Relaxed structures from a DFT study of an extra S atom in amorphous Ti42Si8N50

They can include metastable forms, forms that only their symmetry keeps from distorting, and reference structures, such as a clean host or a free molecule. Many lattices were held, and may come from another functional. Learned potentials proposed many of the starting structures, and made any amorphous part.

A cell of the glass with one added S atom (60 N, 1 S, 10 Si and 50 Ti atoms), relaxed in r2SCAN:
121
Lattice="10.8807 0.1885 0.086 0.1852 11.195 0.2842 0.0834 0.2838 10.9166" pbc="T T T"
N 1.211 0.795 0.202
N 8.485 1.153 0.196
Ti 6.993 4.452 0.278
N 9.134 7.116 0.32
Si 5.818 9.278 0.324
Ti 0.769 9.795 0.528
Ti 1.22 2.784 0.623
N 6.153 10.926 0.775
Ti 3.064 8.393 1.009
N 5.774 3.021 1.139
N 0.637 5.105 1.159
N 3.263 6.356 1.247
Ti 9.277 2.738 1.257
Si 4.97 6.581 1.297
N 5.311 8.241 1.6
N 8.391 4.512 1.656
N 3.876 0.391 1.835
N 3.053 3.381 1.811
Ti 8.982 8.24 1.923
N 10.065 10.088 1.881
Ti 8.492 11.172 2.018
N 2.027 9.472 2.249
N 0.121 2.94 2.302
N 7.477 9.468 2.629
Ti 6.928 2.937 2.653
N 8.548 1.725 2.82
Ti 4.035 2.01 2.848
Si 0.36 4.605 2.827
Ti 3.267 4.967 2.823
N 5.281 5.913 2.783
S 10.927 7.386 2.937
Ti 5.894 10.851 2.894
Si 8.361 5.264 3.209
N 8.036 6.938 3.248
Ti 0.333 9.594 3.326
Ti 6.285 7.957 3.414
Ti 3.196 10.464 3.443
N 0.296 0.347 3.717
N 5.757 1.49 3.699
Ti 10.159 2.223 3.903
N 1.665 5.075 3.974
N 7.108 4.413 4.084
N 9.82 4.852 4.106
N 4.865 9.624 4.198
N 3.039 1.03 4.307
Si 5.617 5.318 4.311
Si 8.256 9.717 4.26
Ti 7.617 0.989 4.471
N 4.34 4.117 4.482
Si 1.442 0.998 4.822
Ti 1.293 7.135 4.902
Ti 9.357 7.405 4.862
N 0.952 2.64 5.139
N 5.7 6.771 5.234
N 0.277 8.909 5.226
Ti 4.701 0.241 5.358
Ti 5.63 2.798 5.514
Ti 2.822 3.384 5.611
N 9.114 1.817 5.654
Ti 10.192 10.91 5.662
Ti 0.425 4.581 5.763
Ti 4.521 8.548 5.839
Ti 8.444 4.283 5.876
N 2.793 7.56 5.96
N 6.47 1.001 6.149
N 1.019 0.229 6.341
N 8.235 6.286 6.277
N 10.935 6.699 6.395
Ti 1.965 9.406 6.443
N 6.691 3.969 6.556
Ti 7.369 10.145 6.584
N 4.058 2.102 6.713
Si 6.686 6.97 6.662
Ti 10.657 2.244 6.808
N 6.216 8.631 6.955
N 2.13 4.463 7.139
Ti 10.259 8.59 7.111
N 3.769 9.906 7.258
Ti 2.813 0.556 7.363
Ti 8.174 1.077 7.405
N 10.056 4.099 7.399
N 9.302 10.392 7.402
Ti 1.799 6.711 7.731
Ti 9.591 6.018 7.89
Ti 5.568 1.362 8.012
N 1.041 8.675 8.097
N 6.24 6.423 8.223
N 9.893 1.5 8.443
Ti 3.438 3.266 8.391
Ti 6.566 4.333 8.398
Ti 0.235 10.667 8.412
N 9.012 7.924 8.534
Ti 5.423 9.731 8.507
N 7.002 10.952 8.535
N 7.226 2.401 8.739
Ti 0.848 4.141 8.777
N 3.351 7.046 9.023
Ti 9.036 3.289 9.06
N 4.717 4.546 9.07
Si 4.856 6.255 9.227
Ti 2.696 9.141 9.233
Ti 8.52 9.784 9.201
N 0.397 5.997 9.27
Si 1.858 0.53 9.527
N 8.271 5.171 9.52
N 4.673 2.04 9.803
Ti 7.737 7.171 9.789
Ti 10.761 8.14 9.866
N 2.362 3.994 10.083
N 6.936 8.901 10.099
N 10.153 10.189 10.184
Ti 10.302 1.23 10.303
N 4.357 9.642 10.4
N 10.506 3.461 10.455
Ti 6.708 1.978 10.619
Ti 4.072 0.464 10.796
Ti 1.916 6.196 10.753
N 5.789 6.284 10.79
Ti 4.265 3.635 10.896
Ti 9.977 5.543 10.902
N 1.55 8.272 10.859

A cell of the glass with one added S atom (60 N, 1 S, 10 Si and 50 Ti atoms), relaxed in r2SCAN:
121
Lattice="11.0318 0.0463 0.2321 0.0464 11.0283 -0.0141 0.2326 -0.0146 11.0968" pbc="T T T"
N 0.066 0.975 0.083
Ti 2.092 1.36 0.332
N 4.374 1.467 0.515
N 0.808 9.079 0.483
N 4.187 4.342 0.552
Ti 2.801 9.467 0.56
Ti 5.884 5.469 0.831
Ti 6.697 1.454 1.02
N 2.174 6.581 1.234
N 8.588 2.071 1.339
Si 8.691 5.999 1.352
Ti 10.615 2.666 1.511
N 9.405 7.657 1.52
N 1.599 2.939 1.578
Ti 2.643 4.512 1.614
Si 5.813 8.424 1.623
Ti 0.293 10.726 1.785
N 2.33 0.075 1.925
N 4.164 8.999 1.916
N 9.26 10.398 1.934
N 5.427 6.726 2.123
Ti 0.766 7.925 2.192
Ti 4.278 0.591 2.418
S 6.399 3.867 2.51
Ti 3.53 7.152 2.469
Si 8.746 8.885 2.543
N 6.288 0.823 2.809
N 6.998 8.815 2.886
Ti 8.795 0.989 3.088
Ti 1.774 1.738 3.103
Si 9.661 4.908 3.138
N 0.541 9.464 3.305
N 10.76 1.408 3.378
N 3.297 5.11 3.401
Ti 2.671 9.58 3.463
N 3.774 2.016 3.627
Ti 5.234 5.351 3.968
N 2.579 7.713 4.017
N 4.374 10.33 4.08
Ti 5.636 2.442 4.211
N 9.052 8.198 4.189
Si 8.21 3.478 4.27
Si 10.262 6.806 4.406
Si 7.318 7.917 4.358
Ti 6.278 10.637 4.355
Ti 1.949 5.953 4.61
Ti 0.64 10.949 4.586
N 8.201 0.178 4.69
N 6.582 6.461 4.817
Ti 2.97 3.369 4.967
N 0.934 4.231 4.994
N 1.717 1.625 5.278
Ti 3.517 0.544 5.42
N 5.029 3.946 5.519
Ti 10.912 2.689 5.606
N 6.889 9.042 5.613
N 2.063 9.901 5.556
N 5.707 0.986 5.737
N 8.918 3.345 5.907
Ti 8.861 9.865 5.918
Ti 7.687 1.547 6.115
N 10.384 0.109 6.198
Ti 7.017 4.658 6.233
Ti 2.974 8.204 6.154
N 2.293 6.331 6.492
Si 9.848 6.823 6.748
Ti 6.26 7.364 6.662
Ti 4.064 5.237 6.783
Ti 1.133 4.562 6.939
Ti 4.901 2.449 7.032
N 8.179 6.401 6.967
Ti 0.67 9.771 7.027
N 10.038 8.547 7.094
N 2.925 3.58 7.15
N 4.633 8.441 7.284
N 3.585 0.749 7.441
Ti 1.886 1.794 7.387
Ti 6.288 9.972 7.359
N 6.946 2.773 7.615
N 11.045 2.826 7.625
N 5.787 5.647 7.648
N 8.075 10.866 7.571
Ti 9.053 3.271 7.863
N 10.839 5.922 7.852
Ti 9.833 0.665 8.005
N 1.971 8.699 8.056
N 0.765 0.317 8.252
Ti 1.567 6.847 8.299
Ti 3.683 9.653 8.641
N 6.867 8.429 8.674
Ti 8.877 8.972 8.678
Ti 7.722 6.449 8.889
Ti 6.439 4.14 8.98
N 5.514 10.884 8.972
Ti 7.213 1.109 9.082
Ti 4.915 7.075 9.094
N 4.71 3.037 9.189
Ti 2.973 4.02 9.188
Ti 3.964 1.146 9.347
N 8.477 4.615 9.269
N 3.176 6.083 9.312
N 9.174 1.848 9.53
Ti 0.224 2.313 9.519
N 2.199 2.29 9.556
N 9.251 7.295 9.637
Ti 10.302 5.437 9.787
N 10.003 9.89 9.903
Ti 0.878 10.427 9.997
N 6.189 6.022 10.138
N 0.698 6.666 10.158
N 4.372 8.633 10.185
Ti 6.207 9.512 10.217
N 2.847 10.779 10.178
N 6.741 2.93 10.707
Ti 8.701 3.295 10.773
Si 2.12 5.947 10.758
Si 5.04 2.938 10.935
Ti 10.444 8.12 10.915
N 7.373 11.041 10.889
N 10.643 3.826 10.979
Ti 9.339 0.384 11.171

A cell of the glass with one added S atom (60 N, 1 S, 10 Si and 50 Ti atoms), relaxed in r2SCAN:
121
Lattice="11.0318 0.0463 0.2321 0.0464 11.0283 -0.0141 0.2326 -0.0146 11.0968" pbc="T T T"
N 0.058 1.095 0.075
Ti 2.135 1.465 0.307
N 0.678 9.254 0.331
Ti 3.029 9.544 0.458
N 4.359 1.767 0.676
Ti 6.069 5.375 0.946
Ti 6.662 1.717 1.047
N 4.917 9.721 1.157
N 8.592 2.203 1.36
Si 8.504 6.104 1.379
N 9.395 7.692 1.39
Ti 10.664 2.613 1.622
Si 5.9 8.29 1.567
N 1.723 2.903 1.652
Ti 0.242 10.786 1.713
Ti 0.684 8.034 1.83
N 2.592 8.212 1.777
N 2.328 0.092 1.871
S 1.045 5.654 1.904
N 9.221 10.448 1.868
N 5.164 6.765 2.09
Ti 3.624 3.437 2.17
Ti 4.311 0.424 2.284
Ti 3.29 6.627 2.477
Si 8.758 8.914 2.462
N 5.673 3.951 2.592
N 6.333 0.919 2.792
N 7.019 8.786 2.827
Ti 8.69 1.005 3.034
Ti 1.755 1.649 3.118
Si 9.367 5.108 3.229
N 0.577 9.412 3.158
N 10.736 1.38 3.384
N 3.752 1.988 3.595
N 3.262 4.861 3.576
Ti 2.665 9.261 3.567
N 4.353 10.233 3.907
Ti 5.672 2.521 4.04
Ti 5.241 5.283 3.952
N 9.078 8.28 4.135
N 3.065 7.463 4.219
Si 8.227 3.422 4.26
Si 7.346 7.952 4.325
Ti 6.276 10.669 4.309
Si 10.218 6.889 4.479
Ti 0.628 10.838 4.523
Ti 1.746 5.828 4.557
N 8.168 0.16 4.658
N 6.582 6.487 4.729
Ti 2.975 3.321 5.007
N 0.862 4.075 4.986
Ti 3.538 0.499 5.328
N 1.721 1.508 5.262
N 5.026 3.936 5.526
N 2.033 9.715 5.488
N 5.688 1.004 5.625
Ti 10.844 2.5 5.606
N 6.881 9.019 5.624
N 8.873 3.314 5.901
Ti 8.84 9.893 5.937
Ti 7.652 1.507 6.119
Ti 2.974 8.023 6.15
N 10.392 0.072 6.164
Ti 7.009 4.582 6.215
N 2.172 6.21 6.44
Ti 6.121 7.252 6.498
Si 9.73 6.834 6.741
Ti 1.019 4.454 6.917
Ti 3.962 5.246 6.93
Ti 4.921 2.428 6.958
N 8.073 6.404 6.973
Ti 0.645 9.59 6.961
N 2.884 3.533 7.129
N 9.923 8.536 7.103
N 4.622 8.475 7.232
N 3.61 0.733 7.364
Ti 1.864 1.686 7.371
Ti 6.274 9.845 7.455
N 10.997 2.686 7.633
N 6.912 2.766 7.62
N 8.084 10.895 7.552
N 5.827 5.648 7.658
N 10.768 5.882 7.774
Ti 9.016 3.292 7.887
N 1.935 8.549 8.05
N 0.879 0.103 8.068
Ti 9.934 0.673 8.069
Ti 1.642 6.693 8.394
Ti 3.57 9.646 8.54
Ti 8.79 9.063 8.684
N 3.368 5.914 8.85
N 6.827 8.501 8.802
Ti 7.599 6.517 8.891
N 5.506 10.921 8.901
Ti 7.231 1.093 8.964
Ti 6.434 4.189 8.992
Ti 4.904 7.05 9.117
N 4.74 3.059 9.233
Ti 2.926 4.002 9.192
N 8.398 4.679 9.222
Ti 3.967 1.202 9.269
N 2.14 2.21 9.441
N 9.148 1.975 9.549
Ti 10.123 5.603 9.591
N 9.202 7.35 9.581
Ti 11.24 2.563 9.776
N 9.966 10.035 9.831
N 4.221 8.607 10.046
Ti 0.85 10.581 9.954
N 2.861 10.85 10.13
N 6.051 5.968 10.223
N 0.661 6.579 10.202
Ti 6.026 9.725 10.404
Ti 10.474 8.178 10.767
N 7.237 0.297 10.87
Ti 8.737 3.499 10.888
Si 1.209 5.016 10.855
Si 4.957 3.238 10.971
N 6.693 3.417 11.005
Ti 9.277 0.543 11.089
N 10.744 4.064 11.051

A cell of the glass after its guest was taken out (60 N, 10 Si and 50 Ti atoms), relaxed in r2SCAN:
120
Lattice="11.0318 0.0463 0.2321 0.0464 11.0283 -0.0141 0.2326 -0.0146 11.0968" pbc="T T T"
N 0.053 1.097 0.069
Ti 2.118 1.443 0.299
N 0.659 9.258 0.323
Ti 2.978 9.508 0.474
N 4.36 1.738 0.658
Ti 6.661 1.693 1.032
Ti 6.094 5.352 0.98
N 4.861 9.736 1.169
N 8.589 2.191 1.355
Si 8.537 6.049 1.421
N 9.393 7.668 1.402
Si 5.914 8.344 1.534
N 1.688 2.931 1.637
Ti 10.677 2.661 1.661
N 2.475 8.071 1.747
Ti 0.244 10.774 1.698
Ti 0.586 8.044 1.841
N 2.309 0.058 1.885
N 9.22 10.435 1.865
N 5.201 6.812 2.036
Ti 3.559 3.467 2.12
Ti 4.284 0.434 2.263
Ti 3.377 6.634 2.477
Si 8.743 8.902 2.456
N 5.634 4.015 2.628
N 6.309 0.938 2.785
N 7.009 8.807 2.826
Ti 8.707 1.004 3.028
Ti 1.747 1.647 3.11
Si 9.669 4.925 3.089
N 0.549 9.385 3.168
N 10.728 1.38 3.375
N 3.102 4.88 3.436
N 3.73 2.02 3.577
Ti 2.665 9.225 3.567
N 4.33 10.246 3.91
Ti 5.644 2.578 4.02
Ti 5.135 5.342 4.025
N 9.071 8.204 4.104
N 3.219 7.442 4.247
Si 8.225 3.492 4.253
Si 7.336 7.94 4.311
Ti 6.261 10.691 4.29
Si 10.262 6.821 4.372
Ti 0.614 10.836 4.507
N 8.16 0.156 4.644
Ti 1.825 5.869 4.659
N 6.561 6.477 4.703
Ti 2.936 3.359 4.998
N 0.868 4.131 5.051
Ti 3.537 0.518 5.319
N 1.714 1.519 5.26
N 4.993 3.947 5.522
N 2.02 9.695 5.472
N 5.679 1.031 5.6
Ti 10.861 2.541 5.612
N 6.886 9.008 5.614
N 8.877 3.335 5.896
Ti 8.829 9.89 5.926
Ti 7.649 1.53 6.082
N 10.391 0.073 6.159
Ti 7 4.583 6.23
Ti 2.993 8.057 6.176
N 2.166 6.266 6.522
Ti 6.125 7.238 6.491
Si 9.778 6.819 6.707
N 8.113 6.38 6.925
Ti 4.911 2.448 6.956
Ti 1.033 4.466 6.972
Ti 3.937 5.249 6.951
Ti 0.644 9.595 6.956
N 9.934 8.525 7.07
N 2.89 3.543 7.16
N 4.628 8.469 7.237
N 3.616 0.752 7.356
Ti 1.869 1.698 7.378
Ti 6.278 9.82 7.454
N 8.084 10.896 7.536
N 11.003 2.695 7.64
N 6.92 2.767 7.607
N 5.834 5.659 7.667
N 10.783 5.896 7.809
Ti 9.022 3.29 7.887
N 0.877 0.115 8.065
Ti 9.936 0.675 8.059
N 1.932 8.583 8.086
Ti 1.661 6.722 8.458
Ti 3.592 9.634 8.565
Ti 8.798 9.049 8.662
Ti 7.621 6.504 8.848
N 6.835 8.483 8.786
Ti 7.222 1.089 8.94
N 3.37 5.915 8.91
N 5.504 10.904 8.882
Ti 6.434 4.198 8.996
Ti 4.938 7.032 9.144
N 4.77 3.025 9.223
Ti 2.962 4.002 9.245
N 8.411 4.675 9.222
Ti 3.969 1.191 9.271
N 2.163 2.207 9.444
N 9.147 1.974 9.545
Ti 0.223 2.531 9.566
Ti 10.133 5.606 9.622
N 9.199 7.349 9.569
N 9.957 10.042 9.81
Ti 0.859 10.563 9.938
N 4.219 8.594 10.066
N 2.869 10.833 10.147
N 6.093 5.97 10.238
N 0.639 6.591 10.317
Ti 6.006 9.728 10.422
Ti 10.443 8.188 10.774
N 7.236 0.288 10.855
Ti 8.736 3.495 10.888
Si 1.202 5.006 10.912
Si 4.963 3.215 10.965
N 6.693 3.409 11.028
Ti 9.285 0.541 11.067
N 10.73 4.062 11.069

A cell of the glass after its guest was taken out (60 N, 10 Si and 50 Ti atoms), relaxed in r2SCAN:
120
Lattice="11.0318 0.0463 0.2321 0.0464 11.0283 -0.0141 0.2326 -0.0146 11.0968" pbc="T T T"
N 0.028 1.076 0.055
Ti 2.09 1.475 0.286
N 0.677 9.263 0.342
Ti 2.972 9.552 0.485
N 4.322 1.747 0.631
Ti 6.617 1.663 1.015
Ti 6.075 5.345 1.011
N 4.865 9.761 1.169
N 8.56 2.159 1.343
Si 8.583 6.05 1.368
N 9.417 7.678 1.431
Si 5.906 8.36 1.537
Ti 10.644 2.714 1.566
N 1.658 2.945 1.626
Ti 0.24 10.786 1.704
N 2.496 8.166 1.805
N 2.283 0.104 1.875
Ti 0.597 8.07 1.874
N 9.21 10.434 1.882
N 5.182 6.832 2.023
Ti 3.534 3.518 2.104
Ti 4.26 0.456 2.264
Ti 3.339 6.601 2.333
Si 8.743 8.897 2.481
N 5.597 4.059 2.652
N 6.274 0.962 2.783
N 7.006 8.795 2.831
Ti 8.717 1.018 3.038
Ti 1.717 1.679 3.091
Si 9.629 4.931 3.098
N 0.545 9.403 3.185
N 10.709 1.402 3.366
N 3.054 4.89 3.41
N 3.702 2.053 3.547
Ti 2.699 9.191 3.594
N 4.324 10.25 3.892
Ti 5.62 2.614 4.001
Ti 5.049 5.418 4.068
N 9.055 8.198 4.135
Si 8.189 3.498 4.243
N 3.23 7.413 4.233
Si 7.309 7.928 4.322
Ti 6.247 10.698 4.288
Si 10.239 6.801 4.407
Ti 0.638 10.843 4.509
N 8.142 0.159 4.64
Ti 1.842 5.896 4.644
N 6.547 6.471 4.756
Ti 2.907 3.352 4.987
N 0.842 4.152 5.048
N 1.697 1.523 5.234
Ti 3.517 0.499 5.324
N 4.969 3.965 5.516
N 2.046 9.702 5.473
N 5.654 1.032 5.59
Ti 10.843 2.573 5.566
N 6.869 9.018 5.609
N 8.847 3.335 5.881
Ti 8.827 9.864 5.912
Ti 7.629 1.534 6.061
N 10.43 11.061 6.114
Ti 6.962 4.586 6.224
Ti 3.012 8.05 6.181
N 2.213 6.245 6.527
Ti 6.218 7.252 6.594
Si 9.787 6.792 6.763
Ti 4.886 2.418 6.938
Ti 3.967 5.224 6.922
Ti 0.642 9.602 6.935
Ti 1.014 4.472 6.971
N 8.12 6.361 6.99
N 2.868 3.509 7.097
N 9.945 8.512 7.075
Ti 1.837 1.67 7.348
N 4.64 8.419 7.269
N 3.594 0.728 7.355
Ti 6.289 9.811 7.451
N 8.077 10.861 7.532
N 6.898 2.745 7.604
N 10.975 2.689 7.595
N 5.79 5.627 7.708
Ti 9 3.278 7.862
N 10.818 5.909 7.864
Ti 9.897 0.653 8.008
N 1.943 8.6 8.046
N 0.832 0.119 8.07
Ti 1.599 6.77 8.387
Ti 3.612 9.632 8.56
Ti 8.818 8.98 8.681
N 6.844 8.422 8.764
Ti 7.213 1.064 8.928
N 5.493 10.891 8.87
Ti 6.427 4.17 8.994
Ti 7.687 6.464 8.951
Ti 2.914 3.906 9.077
N 4.731 3.048 9.213
N 8.464 4.636 9.236
N 3.233 5.945 9.228
Ti 4.947 7.035 9.181
Ti 3.97 1.171 9.277
N 2.126 2.203 9.44
N 9.134 1.91 9.514
N 9.275 7.293 9.604
Ti 11.197 2.507 9.774
Ti 10.316 5.465 9.8
N 9.947 9.992 9.84
Ti 0.848 10.541 9.937
N 4.221 8.605 10.082
N 2.849 10.842 10.135
N 6.114 5.955 10.253
N 0.796 6.621 10.316
Ti 5.99 9.707 10.42
Ti 8.676 3.404 10.82
Si 2.294 5.778 10.825
Ti 10.478 8.167 10.796
N 7.222 0.262 10.853
Si 4.923 3.238 10.961
N 6.654 3.4 11.033
N 10.626 3.895 11.027
Ti 9.256 0.484 11.09

A cell of the glass with one added S atom (60 N, 1 S, 10 Si and 50 Ti atoms), relaxed in r2SCAN:
121
Lattice="11.0318 0.0463 0.2321 0.0464 11.0283 -0.0141 0.2326 -0.0146 11.0968" pbc="T T T"
N 11.031 0.986 0.272
Ti 2.077 1.391 0.326
N 0.818 9.15 0.415
N 4.344 1.519 0.513
Ti 2.832 9.355 0.515
Ti 6.532 1.548 0.961
Ti 6.043 5.118 1.043
N 2.428 7.084 1.006
Si 0.355 4.566 1.111
N 8.471 2.035 1.302
S 8.323 5.451 1.269
Si 5.867 8.351 1.538
Ti 10.464 2.35 1.627
N 1.4 3.101 1.583
Ti 2.832 4.419 1.554
N 9.845 7.783 1.661
Ti 0.224 10.705 1.754
N 2.27 0.114 1.931
N 4.266 9.107 1.875
N 9.179 10.409 1.906
N 5.407 6.652 2.057
Ti 0.724 7.969 2.085
Ti 4.23 0.587 2.388
Ti 3.593 7.271 2.444
Si 8.83 8.843 2.531
N 5.754 3.934 2.564
N 6.287 0.854 2.771
N 7.067 8.69 2.772
Ti 8.464 0.922 3.007
Si 9.558 4.953 3.003
Ti 1.728 1.796 3.103
N 3.227 5.196 3.343
N 0.509 9.454 3.284
N 10.707 1.322 3.385
Ti 2.622 9.635 3.479
N 3.705 2.062 3.577
Ti 5.203 5.322 3.795
Ti 5.598 2.597 4.026
N 2.622 7.765 4.026
N 4.317 10.381 4.098
Si 8.203 3.423 4.222
N 9.025 8.203 4.22
Si 7.282 7.906 4.308
Si 10.213 6.822 4.382
Ti 6.215 10.702 4.371
Ti 1.889 6.001 4.534
Ti 0.529 10.974 4.523
N 8.141 0.188 4.723
N 6.563 6.444 4.807
Ti 2.932 3.424 4.926
N 0.844 4.251 4.905
N 1.646 1.652 5.246
Ti 3.467 0.611 5.386
N 4.99 4.015 5.437
N 6.815 9.054 5.535
N 2.008 9.943 5.546
Ti 10.844 2.696 5.612
N 5.654 1.071 5.67
N 8.801 3.365 5.885
Ti 8.796 9.851 5.934
Ti 7.592 1.538 6.118
Ti 2.927 8.245 6.125
N 10.328 0.083 6.202
Ti 6.942 4.74 6.158
N 2.242 6.368 6.438
Si 9.799 6.825 6.733
Ti 6.32 7.39 6.674
Ti 4.003 5.273 6.777
Ti 1.086 4.582 6.872
Ti 4.871 2.494 6.978
N 8.142 6.413 7.024
Ti 0.648 9.777 7.004
N 2.886 3.601 7.085
N 10.016 8.534 7.102
N 4.581 8.506 7.179
N 3.566 0.835 7.395
Ti 1.828 1.821 7.37
Ti 6.224 9.881 7.36
N 10.967 2.834 7.613
N 5.736 5.664 7.637
N 8.019 10.865 7.551
N 6.872 2.758 7.65
N 10.815 5.94 7.84
Ti 8.953 3.26 7.876
Ti 9.799 0.661 8.021
N 1.94 8.7 8.046
N 0.74 0.319 8.208
Ti 1.571 6.834 8.293
N 6.814 8.371 8.698
Ti 8.841 8.937 8.669
Ti 3.69 9.62 8.653
N 5.434 10.86 8.925
Ti 7.147 1.04 8.992
Ti 6.382 4.143 9.032
Ti 7.673 6.431 8.972
Ti 2.943 3.996 9.078
N 4.678 3.059 9.225
Ti 4.958 6.956 9.177
Ti 3.93 1.178 9.315
N 8.448 4.619 9.28
N 3.147 6.043 9.291
N 9.106 1.872 9.542
N 2.139 2.29 9.526
Ti 11.197 2.429 9.732
Ti 10.232 5.53 9.68
N 9.224 7.273 9.718
N 9.956 9.912 9.876
Ti 0.862 10.462 9.967
N 4.354 8.591 10.131
N 6.078 5.906 10.248
N 0.703 6.63 10.183
Ti 6.176 9.509 10.196
N 2.838 10.777 10.178
Si 2.206 6.049 10.814
N 7.219 0.087 10.868
N 6.586 3.236 10.926
Ti 8.645 3.358 10.873
Si 4.812 3.117 11.036
Ti 10.49 8.15 10.954
Ti 9.218 0.388 11.094
N 10.7 3.886 11.084

A cell of the glass after its guest was taken out (60 N, 10 Si and 50 Ti atoms), relaxed in r2SCAN:
120
Lattice="11.0318 0.0463 0.2321 0.0464 11.0283 -0.0141 0.2326 -0.0146 11.0968" pbc="T T T"
N 11.03 0.99 0.269
Ti 2.066 1.425 0.332
N 0.832 9.122 0.423
N 4.354 1.565 0.531
Ti 2.83 9.36 0.503
Ti 6.529 1.554 0.959
N 2.472 6.936 0.998
Si 0.181 4.631 1.143
Ti 6.27 5.131 1.172
N 8.468 2.015 1.291
Ti 2.698 4.534 1.536
Si 5.868 8.352 1.549
Ti 10.447 2.359 1.613
N 1.328 3.162 1.614
N 9.789 7.719 1.648
Ti 0.24 10.705 1.75
N 2.271 0.139 1.935
N 4.244 9.05 1.875
N 9.183 10.393 1.893
N 5.492 6.638 2.101
Ti 0.746 7.931 2.121
Ti 4.219 0.64 2.405
Ti 3.614 7.21 2.437
Si 8.819 8.83 2.523
N 5.915 3.956 2.652
Si 9.117 5.103 2.703
N 6.281 0.877 2.771
N 7.049 8.734 2.79
Ti 8.498 0.926 3.004
Ti 1.707 1.839 3.105
N 0.507 9.451 3.267
N 10.695 1.327 3.379
N 3.261 5.184 3.379
Ti 2.635 9.618 3.447
N 3.706 2.089 3.588
Ti 5.24 5.324 3.838
N 2.517 7.744 3.931
Ti 5.611 2.591 4.072
N 4.317 10.391 4.072
Si 8.189 3.473 4.212
N 9.014 8.217 4.217
Si 10.1 6.735 4.281
Si 7.268 7.928 4.316
Ti 6.223 10.705 4.353
Ti 1.831 5.982 4.492
Ti 0.546 10.968 4.516
N 8.141 0.191 4.719
N 6.543 6.475 4.839
Ti 2.956 3.427 4.94
N 0.868 4.21 4.899
N 1.663 1.636 5.252
Ti 3.473 0.604 5.394
N 4.982 4.033 5.492
N 6.822 9.069 5.547
N 2.018 9.932 5.516
Ti 10.85 2.672 5.622
N 5.662 1.071 5.669
N 8.822 3.37 5.871
Ti 8.808 9.842 5.921
Ti 7.611 1.557 6.091
Ti 2.932 8.244 6.108
N 10.338 0.081 6.186
Ti 6.941 4.712 6.217
N 2.264 6.342 6.376
Si 9.785 6.803 6.68
Ti 6.316 7.386 6.69
Ti 1.095 4.555 6.862
Ti 4.007 5.283 6.88
Ti 4.88 2.487 6.988
N 8.137 6.408 7.036
Ti 0.649 9.758 6.984
N 2.894 3.592 7.11
N 4.583 8.545 7.141
N 10.027 8.511 7.077
N 3.579 0.825 7.412
Ti 1.851 1.807 7.388
Ti 6.231 9.873 7.36
N 8.036 10.853 7.547
N 10.979 2.813 7.617
N 6.88 2.766 7.654
N 5.759 5.672 7.712
N 10.811 5.92 7.787
Ti 8.964 3.261 7.866
Ti 9.814 0.651 8.016
N 1.969 8.682 7.993
N 0.755 0.292 8.205
Ti 1.581 6.823 8.237
Ti 3.691 9.635 8.625
N 6.813 8.366 8.715
Ti 8.851 8.915 8.656
N 5.447 10.869 8.918
Ti 7.15 1.024 8.96
Ti 7.675 6.42 8.995
Ti 2.958 3.981 9.128
Ti 6.388 4.142 9.067
N 3.169 6.051 9.221
N 4.704 3.073 9.29
N 8.451 4.613 9.305
Ti 5.007 6.944 9.252
Ti 3.962 1.189 9.362
N 9.107 1.86 9.526
N 2.141 2.269 9.522
Ti 10.247 5.528 9.624
Ti 11.203 2.429 9.723
N 9.229 7.246 9.738
N 9.964 9.891 9.873
Ti 0.862 10.464 9.974
N 0.711 6.657 10.12
N 4.349 8.608 10.123
Ti 6.17 9.515 10.199
N 2.846 10.785 10.194
N 6.133 5.928 10.335
Si 2.185 6.03 10.736
Ti 8.676 3.287 10.824
N 7.213 0.099 10.859
N 6.601 3.335 11.039
Ti 10.483 8.134 10.965
Ti 9.21 0.355 11.105
Si 4.811 3.199 11.121
N 10.626 3.913 11.066
